Crystal	Symmetry	Case	Theory	Remark	Conduction band minimum below the vacuum level [eV]	experimental value
hafnia	No. 60	(100) surface, 9.8 Å thick layer	HSE06 hybrid DFT	-	2.91	HfO2 (phase not stated): electron affinity = 2.5 eV
Ca2GeS4	No. 70	(001) surface, 3.8 Å thick layer	r2SCAN+D3(BJ)	-	3.38	-
Na2Nb2Se3S	P3m1	(11-20) surface, 5.2 Å film	r2SCAN meta-GGA	-	4.05	-
MgBe2Te3	No. 9	(010) surface, 18.9 Å thick layer	PBEsol+D3(BJ)	-	3.37	-
SrCuBi	P63/mmc	(11-20) surface, 9.2 Å film	HSE12	-	2.91	-
stannite-type Cu2CdSiTe4	-	(100) surface, 15.2 Å thick layer	HSE06 hybrid DFT	-	4.66	-
fergusonite lutetium niobate	No. 15	(110) surface, 14.0 Å thick layer	r2SCAN+D3(BJ)	-	1.77	-
Mg3BN3	P63/m	(0001) surface, 4.5 Å film	sX-LDA	-	3.01	-
pyrite-type GeN2	No. 205	(001) surface, 7.0 Å thick layer	HSE06 hybrid DFT	-	3.29	-
KNaTl2O2	No. 8	(010) surface, 3.5 Å thick layer	WC	-	0.91	-
CsLiCdTe2	No. 119	(100) surface, 11.5 Å thick layer	N12-SX	-	2.50	-
Ca2MnI6	-	two-dimensional (2D) nanosheet	HSE06 hybrid DFT	-	2.77	-
InGa4Sb5	No. 82	(100) surface, 4.9 Å thick layer	HISS+SOC	-	4.23	-
NaLiTe	No. 129	(100) surface, 6.7 Å thick layer	rMS-RPBEl	-	2.37	-
Sn2SSe3	No. 10	two-dimensional (2D) nanosheet, thickness 1 layer	DFT-LDA	doubtful	5.62	-
cotunnite PbCl2	Pnma	(001) surface, 10.0 Å film	GGA-PBEsol	-	4.38	-
copper germanium selenide	No. 36	(100) surface, 11.7 Å thick layer	HISS	-	4.00	-
In2Al3N5	No. 5	(100) surface, 3.6 Å thick layer	r2SCAN+D3(BJ)	-	4.38	-
AcGaF6	R-3m	(11-20) surface, 7.1 Å film	r2SCAN meta-GGA	-	2.43	-
MgZnS2	No. 122	(110) surface, 9.8 Å thick layer	HSE06 hybrid DFT	-	2.95	-
Rb2CdF4	No. 139	(001) surface, 13.8 Å thick layer	r2SCAN+rVV10	-	1.38	-
Ag2AuGaF6	No. 12	(010) surface, 4.3 Å thick layer	GGA-PBEsol	-	4.70	-
Ba4PBiO	I4mm	(100) surface, 5.1 Å film	r2SCAN meta-GGA	-	1.17	-
Li3SbNi2O6	No. 12	(010) surface, 13.4 Å thick layer	LDA+U	-	3.40	-